DFT results

formula & case & method & remark & result \\
\hline
amorphous InGaZnO4 (a-InGaZnO4) & O atom (bonded to 1 In, 1 Ga and 1 Zn at 1.84 to 2.09 Å), quenched structure 2, no defects & DFT (r2SCAN) & such values missed their lab check; a learned potential made the glass & ¹⁷O C_Q 3.93 MHz; EFG asymmetry parameter η 0.14 \\
amorphous In-Ga-Zn oxide (In:Ga:Zn = 3:1:2) & O atom (bonded to 2 In and 2 Zn; 3.70 Å from the defect) at an O vacancy holding one H (charge -1; as H on metal; the missing O was bonded to 4 In; nearest metals In at 1.9 Å, In at 2.0 Å, In at 2.3 Å, In at 2.3 Å and Ga at 3.5 Å) & HSE06 on r2SCAN geometries & such values missed their lab check; a learned potential made the glass; metals trap two of the electrons, and in HSE06 such forms are almost never as stable as charge +1 & ¹⁷O C_Q 2.23 MHz \\
amorphous In-Ga-Zn-O (In:Ga:Zn = 1:3:6) & O atom (bonded to 1 In, 1 Ga and 1 Zn; 3.23 Å from the defect) at an O vacancy (charge 0; the missing O was bonded to 1 In, 2 Ga and 1 Zn; nearest metals Ga at 1.6 Å, Ga at 1.7 Å, Zn at 1.8 Å, In at 2.8 Å and Ga at 3.2 Å) & HSE06 on r2SCAN geometries & such values missed their lab check; a learned potential made the glass & ¹⁷O C_Q 6.02 MHz \\